{"formula": "Sn3Ge5S3Se5", "case": "sheet", "xc": "r2SCAN+rVV10", "remark": "doubtful", "electron affinity [eV]": 3.94}
{"formula": "tetragonal Cu₃Mg₂CdSb₄", "sg": "P4̄2m, #111", "case": "under 8 GPa", "xc": "GGA-PBE", "density of states within about 0.2 eV of the Fermi level [states/eV per atom]": 0.330}